DFT results

When beryllium at the indium position adjacent to the indium vacancy in indium(III) phosphide (InP) is calculated with r2SCAN (remark: Be_In–v_In can rearrange into a lower defect), the metastable transition level above valence band (-1/-2) is 0.58 eV and the metastable transition level above valence band (-2/-3) is 0.66 eV.